Calculated properties

[GFN1-xTB (tight binding)] B4PN3 (space group #221): electronic DOS in a window of about ±0.4 eV centered on the Fermi energy = 0.307 states/eV per atom, G_VRH = 174.7 GPa, Young's modulus (Voigt–Reuss–Hill average) = 432.0 GPa, ω_max(Γ) of the simulation cell = 901.6 cm⁻¹
[GGA-PBEsol] CoNi3Al4 (space group #123), cobalt-site rhodium, 1 out of 4: electronic DOS in a window of about ±0.4 eV centered on the Fermi energy = 0.466 states/eV per atom, electron spin polarization in an energy window around E_F = 1.28 %, largest atomic spin magnetic moment = 0.204 μ_B
[GGA-PBE] WRuO4 (space group #65), oxygen-site phosphorus (next to 2 Ru and 1 W), 12.5% P doping: electronic DOS in a window of about ±0.4 eV centered on the Fermi energy = 0.365 states/eV per atom
[rev-vdW-DF2] NbMo3C2N2 (space group #156), biaxially strained by +1.2% in the (0001) plane: electronic DOS in a window of about ±0.4 eV centered on the Fermi energy = 0.310 states/eV per atom
[LDA] Ta2NbC3 (space group #164), neutral tantalum antisite on the niobium site, supercell size: 24 atoms: electronic DOS in a window of about ±0.4 eV centered on the Fermi energy = 0.308 states/eV per atom
[LDA] GaCCl (space group #164), neutral chlorine antisite on the carbon site, supercell size: 24 atoms: electronic DOS in a window of about ±0.4 eV centered on the Fermi energy = 0.107 states/eV per atom
[GGA-PBEsol] SrAuSi3 (space group #107): electronic DOS in a window of about ±0.4 eV centered on the Fermi energy = 0.286 states/eV per atom
[r²SCAN+rVV10] ordered Ta0.5Nb0.5N (space group #174): electronic DOS in a window of about ±0.4 eV centered on the Fermi energy = 0.117 states/eV per atom
[PBE+D3(BJ)] WMo2SnTe8 (space group #6), tellurium-site arsenic (site 8 of 8), 1 out of 16: electronic DOS in a window of about ±0.4 eV centered on the Fermi energy = 0.472 states/eV per atom
[GGA-PBEsol] Sr3HfNb2O9 (space group #65): electronic DOS in a window of about ±0.4 eV centered on the Fermi energy = 0.186 states/eV per atom
[GGA-PBEsol] GeSi8C3 (space group #156): electronic DOS in a window of about ±0.4 eV centered on the Fermi energy = 0.218 states/eV per atom
[GGA-PBE] Co (space group I4/mmm), neutral H interstitial, under +2.4% of biaxial strain in the (001) plane, 27-atom cell: electronic DOS in a window of about ±0.4 eV centered on the Fermi energy = 1.116 states/eV per atom, electron spin polarization in an energy window around E_F = -71.80 %, M_tot per cell = 44.94 μ_B, largest atomic spin magnetic moment = 1.663 μ_B